Compound  Space group  Case  Functional  Remark  Result
ZnInGaTe2S2  P1  -  PBE0  -  calculated E_g^dir 2.589 eV
Cd2HgZn3O6  P3m1  -  PBEsol  -  volume per atom 13.9 Å3/atom
Ti2ZrAl6  P6/mmm  -  PET-OMat-S (machine-learned potential)  -  Voigt–Reuss–Hill shear modulus 56.74 GPa; Hill-averaged Young's modulus 143.1 GPa; elastic constant C11 168.7 GPa; elastic constant C12 72.57 GPa; elastic constant C13 64.46 GPa; elastic constant C33 158.3 GPa
Mo2 Nb1 Ta3 W6  Immm  -  PBEsol  -  electronic density of states near the Fermi level (within about 0.4 eV) 0.477 states/eV per atom; Voigt–Reuss–Hill shear modulus 120.9 GPa; Hill-averaged Young's modulus 316.6 GPa; highest Γ-point phonon frequency of the simulation cell 260.1 cm-1; ΔE_mix vs. Immm TaW₂Mo and Immm TaW₂Nb -6.403 meV atom⁻¹; Poisson's ratio (Voigt–Reuss–Hill average) 0.309
Cd1 Hg1 Se2  P4/mmm  -  RPA@r2SCAN  -  ΔE_mix vs. Fm3̄m CdSe and Fm3̄m HgSe 2.842 meV atom⁻¹
Cr1 N1 Sc1 V2  P4/mmm  -  PBEsol  -  theoretical density 5.715 g/cc; average nearest-neighbor distance 2.129 Å; a-axis length 4.002 Å; lattice constant c 3.862 Å; average distance from the V site to its 2 nearest neighbors 2.001 Å
Ca3 Mg1 N1  Pm3̄m  -  PBEsol  -  E_f -0.49 eV/atom
Ag1 Al1 Co2  P3m1  +2% uniaxial strain along [1-100]  SevenNet-l3i5 (machine-learned potential)  without LO-TO splitting  ω_max(Γ) 306 cm-1
TaF4  I4/mmm  -1% biaxial strain in the (001) plane  r2SCAN+D3(BJ)  -  volume per atom 12.7 Å3/atom
CaAuZn3  I4mm  -  PBEsol  -  bulk resistivity × MFP, c direction 12.50 10⁻¹⁶ Ω m²
F  C2/m  at 1.5 GPa  rVV10  -  calculated band-gap energy 1.80 eV
Al1 Ga1 In4 P4 Sb2  P1  -  PBEsol  -  volume per atom 26.2 Å3/atom
S1 Se2 Y2  Immm  +1.5% biaxial strain in the (100) plane  PBEsol on HSE06 bands + spin-orbit coupling  -  electron mobility (directional average, 300 K) 49.40 cm²/(V s); average in-plane electron mobility at 300 K (strain plane) 34.35 cm²/(V s); 300 K electron mobility, perpendicular to the plane of strain 79.50 cm²/(V s); 300 K hole mobility μ_p, avg. over crystal directions 54.79 cm²/(V s); ⟨μ_h⟩ in the strained plane (300 K) 38.41 cm²/(V s); hole mobility μ_h normal to the plane of strain at 300 K 87.55 cm²/(V s)
Mo1 P1  Cmcm  -  HSE06  -  E_f -0.40 eV/atom
Al1 Zr3  P6₃/mmc  -  r2SCAN  -  electronic density of states near the Fermi level (within about 0.2 eV) 0.810 states/eV per atom
Ta1 Zn1 Zr1  Cmme  on the lattice of MgZrTa  LDA  -  electronic density of states near the Fermi level (within about 0.2 eV) 1.093 states/eV per atom